{"formula": "attack by H₂O₂, with retention of its O–O bond, that ruptures the Zr–O bond of a ZrF₃-OZr(OH)₃ cluster representing ZrO₂ in aqueous medium", "case": "3 added explicit waters, c(etchant) = 1 mol/L, via initial addition of the new group to the metal", "xc": "ωB97M-V/C-PCM//B3LYP-D4", "remark": "this method missed its lab check; includes the metal's uptake of water; the metal may hold too few waters; forms with a further bridge, which can be much lower, were left out", "ΔG‡ of TS4 measured from the separated reactants at 25 °C (step with 2 H transfers) [kJ mol⁻¹]": -82.5, "Gibbs energy of the fourth intermediate relative to the separated reactants (with the bond whole and a new group other than water on the metal, 25 °C) [kJ/mol]": -80.9, "Gibbs free energy of the fifth transition state (Zr–O bond cleavage) relative to the separated reactants at 25 °C [kJ mol⁻¹]": -80.3, "G(product complex) − G(separated reactants) at 25 °C [kJ mol⁻¹]": -126.6}
{"formula": "the aqueous cleavage of the Hf-O bond of Hf(OH)3-OZr(OH)3 (a cluster model of doped or mixed HfO2) by H3PO4", "case": "3 further explicit waters, etchant at 1 mol/L, a path on which the metal first binds the new group", "xc": "PBE0-D3(BJ)/SMD//B3LYP-D4", "remark": "this method missed its lab check; in ωB97M-V/SMD it lies below a neighboring minimum, so is no barrier from that side; includes the metal's uptake of water; the metal may hold too few waters; forms with a further bridge, which can be much lower, were left out", "ΔG‡ of TS4 measured from the separated reactants at 25 °C (step with 2 H transfers) [kJ mol⁻¹]": -85.0, "Gibbs free energy of the fifth transition state (Hf–O bond cleavage) relative to the separated reactants at 25 °C [kJ mol⁻¹]": -69.9}
{"formula": "Si(NH₂)₃-NH₂ + H2O reaction in aqueous solution (H₂PO₄⁻-assisted Si–N cleavage, silicon nitride cluster model)", "case": "associative pathway, 3 additional explicit waters, etchant concentration 1 mol/L", "xc": "ωB97M-V/SMD//B3LYP-D4", "remark": "this method missed its lab check; in ωB97M-V/SMD it lies below a neighboring minimum, so is no barrier from that side", "relative Gibbs energy of TS4 (hydrogen transfer, 25 °C, separated reactants taken as zero) [kJ mol⁻¹]": 6.9, "relative Gibbs free energy of TS5 (2 H transfers, 25 °C, separated reactants = 0) [kJ mol⁻¹]": -4.7}
{"formula": "cleavage of the Si–N bond of the silicon nitride cluster model Si(NH₂)₂F-NHSiH₃ by H₃PO₄ in aqueous solution", "case": "associative pathway, 4 additional explicit waters, etchant concentration 1 mol/L", "xc": "r²SCAN-D4/SMD//B3LYP-D4", "remark": "this method missed its lab check; in ωB97M-V/SMD it lies below a neighboring minimum, so is no barrier from that side", "relative Gibbs energy of TS4 (hydrogen transfer, 25 °C, separated reactants taken as zero) [kJ mol⁻¹]": -71.8}
{"formula": "H₃PO₄-aided reaction of Si(NH₂)₂(OH)-NHSiH₃ (SiN cluster model) with liquid water to break the Si-N bond", "case": "associative pathway, 3 additional explicit waters, etchant concentration 1 mol/L", "xc": "LC-ωPBE-D3(BJ)/SMD//B3LYP-D4", "remark": "this method missed its lab check", "relative Gibbs energy of TS4 (hydrogen transfer, 25 °C, separated reactants taken as zero) [kJ mol⁻¹]": -47.7, "ΔG(INT4) vs. separated reactants (adduct, 25 °C) [kJ mol⁻¹]": -61.4, "Gibbs free energy of the fifth transition state (Si–O bond cleavage) relative to the separated reactants at 25 °C [kJ mol⁻¹]": -22.6, "ΔG of the fifth intermediate (adduct) vs. separated reactants at 25 °C [kJ mol⁻¹]": -56.5, "Gibbs free energy change ΔG from the free reactants to the 6th intermediate (adduct) at 25 °C [kJ mol⁻¹]": -24.9, "ΔG(INT7) vs. separated reactants (adduct, 25 °C) [kJ mol⁻¹]": -40.8}
{"formula": "H₃PO₄-aided reaction of Si(NH₂)₂F-N(SiH₃)₂ (SiN cluster model) with liquid water to break the Si-N bond", "case": "associative pathway, 3 additional explicit waters, etchant concentration 1 mol/L", "xc": "ωB97M-V/C-PCM//B3LYP-D4", "remark": "this method missed its lab check", "ΔG (separated reactants → TS4, Si–O bond forms, T = 25 °C) [kJ mol⁻¹]": -22.1, "ΔG(INT4) vs. separated reactants (adduct, 25 °C) [kJ mol⁻¹]": -38.2, "ΔG of the fifth intermediate (adduct) vs. separated reactants at 25 °C [kJ mol⁻¹]": -44.0, "Gibbs energy of the sixth transition state relative to the separated reactants (H transfer, 25 °C) [kJ/mol]": -15.1, "Gibbs free energy change ΔG from the free reactants to the 6th intermediate (adduct) at 25 °C [kJ mol⁻¹]": -36.0, "Gibbs energy of the seventh transition state relative to the separated reactants (Si-N breaks, 25 °C) [kJ/mol]": -25.7}
{"formula": "the aqueous cleavage of the Si-O bond of Si(OSiH3)2(NH2)-OSiH3 (a cluster model of silicon oxynitride) by acid hydrolysis with H3O⁺", "case": "3 further explicit waters, etchant at 1 mol/L, associative path", "xc": "ωB97M-V/SMD//B3LYP-D4", "remark": "this method missed its lab check", "G_rel of the 4th TS (Si–O bond-breaking step, 25 °C, separated reactants as reference) [kJ mol⁻¹]": 27.3, "G(product complex) − G(separated reactants) at 25 °C [kJ mol⁻¹]": 13.1}
{"formula": "H₃PO₄-aided reaction of Si(NHSiH₃)(OH)₂-NHSiH₃ (SiN cluster model) with liquid water to break the Si-N bond", "case": "associative pathway, 3 additional explicit waters, etchant concentration 1 mol/L", "xc": "LC-ωPBE-D3(BJ)/SMD//B3LYP-D4", "remark": "this method missed its lab check", "G_rel of the 4th TS (Si–N bond-breaking step, 25 °C, separated reactants as reference) [kJ mol⁻¹]": 20.7, "G(product complex) − G(separated reactants) at 25 °C [kJ mol⁻¹]": -30.1}
{"formula": "H₂PO₄⁻-promoted Si–O bond hydrolysis of the SiO₂ cluster model Si(OH)F₂-OSiH₃ in water", "case": "associative pathway, 3 additional explicit waters, etchant concentration 1 mol/L", "xc": "PBE0-D3(BJ)/SMD//B3LYP-D4", "remark": "this method missed its lab check", "G_rel of the 4th TS (Si–O bond-breaking step, 25 °C, separated reactants as reference) [kJ mol⁻¹]": 35.0, "G(product complex) − G(separated reactants) at 25 °C [kJ mol⁻¹]": -0.2}
{"formula": "solution-phase oxidation by HO₂⁻ of the Si–Si linkage in SiH(SiH₃)F–SiH₃ (a cluster mimicking silicon, with water as solvent)", "case": "1 M etchant, +3 explicit H2O, multi-step oxidation", "xc": "ωB97M-V/SMD//B3LYP-D4", "remark": "this method missed its lab check", "Gibbs energy of the fourth transition state relative to the separated reactants (Si-O forms, Si-Si breaks, O-O breaks and H transfer, 25 °C) [kJ/mol]": -3.9, "G(product complex) − G(separated reactants) at 25 °C [kJ mol⁻¹]": -554.9}
{"formula": "attack of aqueous HF₂⁻ on SiGe beneath its native oxide (modeled by the Si(OSiH₃)(GeH₃)₂-GeH₃ cluster) with rupture of the Si–Ge bond", "case": "associative pathway, 3 additional explicit waters, etchant concentration 1 mol/L", "xc": "r²SCAN-D4/SMD//B3LYP-D4", "remark": "this method missed its lab check", "ΔG‡ of TS4 measured from the separated reactants at 25 °C (step with 2 H transfers) [kJ mol⁻¹]": 45.5, "G(product complex) − G(separated reactants) at 25 °C [kJ mol⁻¹]": -65.5}
{"formula": "solution-phase oxidation by HO₂⁻ of the Si–Sn linkage in SiF₃–SnH₃ (a cluster mimicking SiGeSn, with water as solvent)", "case": "1 M etchant, +3 explicit H2O, multi-step oxidation", "xc": "ωB97M-V/C-PCM//B3LYP-D4", "remark": "this method missed its lab check; in ωB97M-V/SMD it lies below a neighboring minimum, so is no barrier from that side", "relative Gibbs energy of TS4 (hydrogen transfer, 25 °C, separated reactants taken as zero) [kJ mol⁻¹]": -69.5}